Crystal, Space group, Theory, Result
Rb2TcBr5Cl, I4mm, r2SCAN + spin-orbit coupling, "orbital moments (spins along c, Tc) 0.034 μB; orbital moments (spins along [1 −1 0], Tc) 0.015 μB"
orthorhombic NaGe3P3, "Pmc21, #26", DFT-r2SCAN, "rms displacement at 298 K (P, a) 0.091 Å; rms displacement at 298 K (P, b) 0.102 Å; rms displacement at 298 K (P, c) 0.105 Å"